DFT results

Ca6Ag16N [Im-3m], neutral Ag vacancy (6-fold site), 46-atom cell, from the pure elements by r2SCAN meta-GGA -> E_form 0.7 eV
InTi₄CuSe₈ [I4̄m2], neutral point defect Cu_Se (next to 1 Cu and 3 Ti), 28-atom cell, from the pure elements by r2SCAN meta-GGA -> E_form 3.9 eV
SrCa2LaNi [P4/mmm], neutral Ca vacancy, 30-atom cell, from the pure elements by HSE06 hybrid DFT (remark: doubtful: it includes the strain energy of another functional's geometry) -> E_form 1.2 eV
Zn₅Cd₃S₂Te₆ [Cm], neutral point defect V_S (next to 1 Cd and 3 Zn), 32-atom cell, from the pure elements by MACE-MPA-0 (machine-learned potential) -> E_form 2.5 eV
Cu₃NiPd₄ [P4/mmm], neutral point defect Cu_Pd, 32-atom cell, from the pure elements by r²SCAN+rVV10 -> E_form 0.1 eV
Ba2Rh [P-3m1], neutral Ba vacancy (site 1 of 3), 36-atom cell, Ba-rich by r2SCAN meta-GGA -> E_form 2.6 eV
TaTiVC₃ [P3m1], neutral point defect Oᵢ, 24-atom cell, from the pure elements by r2SCAN meta-GGA -> E_form 2.7 eV
NiRh₅Mg₂B₂ [P4/mbm], neutral point defect V_Ni, 40-atom cell, from the pure elements by r²SCAN+rVV10 -> E_form 1.3 eV
RuCr₃V₄ [Pmmm], neutral point defect v_V (next to 6 Cr, 2 Ru and 6 V), 32-atom cell, from the pure elements by DFT (PBEsol) -> E_form 4.1 eV
V₂Zr₅C₂N₅ [P1], neutral point defect v_N (site 5 of 5), 28-atom cell, from the pure elements by r²SCAN+rVV10 (remark: doubtful: the cells may differ in a second way, such as a distortion that only some of them made, so their differences needn't come from the stated change) -> E_form 4.0 eV
AlMoNb₂C₂ [P3m1], neutral point defect V_C (site 4 of 4), 48-atom cell, from the pure elements by BEEF-vdW (remark: doubtful: it includes the strain energy of another functional's geometry) -> E_form -0.1 eV
Ti10AuSb5 [C2], neutral Sb vacancy (next to 10 Ti), 32-atom cell, from the pure elements by DFT (PBEsol) -> E_form 4.2 eV
AlAgSiTe₄ [I4̄], neutral point defect V_Al, 35-atom cell, from the pure elements by DFT (PBEsol) -> E_form 2.5 eV
Ag₄Sc₃Ge₂ [P31m], neutral point defect V_Ag (9-fold site), 27-atom cell, from the pure elements by OFR2 (remark: doubtful: it includes the strain energy of another functional's geometry) -> E_form 0.6 eV
Ca2SnS4 [Ama2], neutral S interstitial, 28-atom cell, from the pure elements by r2SCAN meta-GGA -> E_form 0.7 eV
Ga₂V₂Nb [C2/m], neutral point defect v_V, 30-atom cell, from the pure elements by r2SCAN meta-GGA -> E_form 2.5 eV
Zn₂Pt₂Ba [I4/mmm], neutral point defect Ptᵢ, 25-atom cell, from the pure elements by HSE06 hybrid DFT (remark: doubtful: it includes the strain energy of another functional's geometry) -> E_form 1.0 eV
AlFe₁₄Si [P4/mmm], neutral point defect V_Fe (site 5 of 5), 32-atom cell, from the pure elements by BEEF-vdW (remark: doubtful: it includes the strain energy of another functional's geometry) -> E_form 1.8 eV
TiHfAsP [P6₃mc], neutral point defect Tiᵢ, 32-atom cell, from the pure elements by HSE06 hybrid DFT (remark: doubtful: it includes the strain energy of another functional's geometry) -> E_form 1.6 eV
NbTi₃Zr₂N₆ [Pm], neutral point defect V_Zr (site 2 of 2), 24-atom cell, from the pure elements by OFR2 (remark: doubtful: it includes the strain energy of another functional's geometry) -> E_form 3.1 eV
PtNi5Al6 [Pmmm], neutral Al vacancy (next to 6 Al and 8 Ni), 24-atom cell, from the pure elements by DFT (PBEsol) -> E_form 2.8 eV
CuAu₃Mg₄ [R3̄m], neutral point defect Mg_Cu, 32-atom cell, from the pure elements by PET-OMat-S (machine-learned potential) -> E_form 0.0 eV
GaIr₇ [Fm3̄m], neutral point defect Ir_Ga, 32-atom cell, Ga-rich by DFT (PBEsol) -> E_form 0.6 eV
In₃Pd₁₂W [P4/mmm], neutral point defect V_Pd (site 3 of 5), 32-atom cell, from the pure elements by DFT (PBEsol) -> E_form 1.4 eV
Sc₈P₃Te₃S [R3̄m], neutral point defect Pᵢ, 30-atom cell, from the pure elements by PET-MAD-S 1.6 (machine-learned potential) -> E_form -3.7 eV
Ba3Ga5 [P63/mmc], neutral Ba vacancy (18-fold site), 32-atom cell, Ga-rich by r2SCAN meta-GGA -> E_form -0.1 eV
Al₆CuRu₃ [Amm2], neutral point defect Al_Ru (next to 9 Al, 4 Cu and 1 Ru), 30-atom cell, from the pure elements by r²SCAN+rVV10 -> E_form 1.6 eV
AuPd₅As [P4/mmm], neutral point defect V_Pd (11-fold site), 28-atom cell, from the pure elements by r²SCAN+SOC (remark: doubtful: it includes the strain energy of another functional's geometry) -> E_form 1.1 eV
ZnLaSi [P6₃/mmc], neutral point defect Cᵢ, 36-atom cell, from the pure elements by r2SCAN meta-GGA -> E_form 1.2 eV
In2NAs [Pmc21], neutral In vacancy (site 1 of 2), 32-atom cell, from the pure elements by r2SCAN meta-GGA -> E_form 3.8 eV
W2Mo3AlN6 [P3m1], neutral W-on-Al antisite, 48-atom cell, from the pure elements by HSE06 hybrid DFT (remark: doubtful: it includes the strain energy of another functional's geometry) -> E_form 2.4 eV
Ba3Ru4Ga4 [I-42m], neutral Ga interstitial, 33-atom cell, from the pure elements by MACE-MPA-0 (machine-learned potential) -> E_form 0.6 eV